## LaFe3O6 (P3m1)
DFT (PBEsol) results
remark: not the ground state
density ρ: 5.426 g/cm³
average nearest-neighbor distance: 1.993 Å
a-axis length: 3.422 Å
mean radius of the first coordination shell around the iron site: 2.061 Å

## PtPdGeSi (P21/m, No. 11), (100) in-plane biaxial strain of -0.5%
CHGNet 0.3.0 (machine-learned potential) results
average volume per atom: 16.2 A^3/atom

## defect chalcopyrite cadmium aluminum selenide, under biaxial strain of +2.4% in the (001) plane, other dimensions fixed
DFT (PBEsol) results
lowest zone-centre optic mode frequency (negative when imaginary): 63.39 1/cm
mean high-frequency relative permittivity: 6.309
polarization-averaged long-wavelength refractive index: 2.512

## TiO2-II (Pbcn), +2% uniaxial strain along [010], other dimensions held
DFT (PBEsol) results
remark: doubtful
electron effective mass: 1.93 m₀
observed: unstrained TiO2 (anatase, I41/amd): electron mass 1 m_e (single crystal)

## Li3V3NbO8 (C2/m, No. 12), (001) in-plane biaxial strain of -3%
DFT (PBE) results
N(E) within ~0.4 eV of EF: 0.428 states/eV per atom
spin polarization P close to the Fermi level: 13.80 %
largest atomic spin magnetic moment: 1.337 μB

## In2Ga3As5 (I-4m2), +0.75% uniaxial strain along [110]
DFT (PBEsol) results
lowest zone-centre optic mode frequency (negative when imaginary): 45.20 1/cm

## 1T-chromium ditelluride
rVV10 results
average volume per atom: 26.7 A^3/atom

## TiAl3O6 (R3, No. 146)
DFT (PBE) results
N(E) within ~0.2 eV of EF: 0.439 states/eV per atom
spin polarization P close to the Fermi level: 100 %
largest atomic spin magnetic moment: 0.673 μB

## tin(IV) sulfide (P63/mmc, No. 194)
PBE+D3(BJ) results
remark: doubtful
N(E) within ~0.2 eV of EF: 0.197 states/eV per atom

## Ag2GaAl3 (Pmmm), at 3 GPa
DFT (PBE) results
a-axis length: 4.183 Å
cell length b: 3.367 Å
c-axis length: 8.086 Å
density ρ: 5.344 g/cm³
average nearest-neighbor distance: 2.642 Å
mean Ag-site bond distance (CN = 8): 2.797 Å

## Mn2GaAlGe2 (P4mm, No. 99), under biaxial strain of -2.4% in the (110) plane, other dimensions fixed
DFT (PBEsol) results
remark: doubtful
energy relative to the unstrained structure: 19.89 meV per atom

## copper dialuminide (I4/mmm, No. 139)
DFT (PBEsol) results
N(E) within ~0.2 eV of EF: 0.364 states/eV per atom
mean Fermi speed: 11.43 10⁵ m/s

## BaCaTi2O6 (Pm, No. 6)
PBE0+D3(BJ) results
calculated smallest direct gap: 4.586 eV

## Si2CGe (P-4m2), +2% biaxial strain in the (001) plane
DFT (PBE) results
lattice strain perpendicular to the (001) planes: -1.654 %

## Fe4Co2PtNi (C2/m, No. 12)
DFT (PBEsol) results
N(E) within ~0.2 eV of EF: 0.886 states/eV per atom
spin polarization P close to the Fermi level: -58.88 %
largest atomic spin magnetic moment: 2.680 μB

## CuIn2 (Fm-3m)
DFT-LDA results
average volume per atom: 19.5 A^3/atom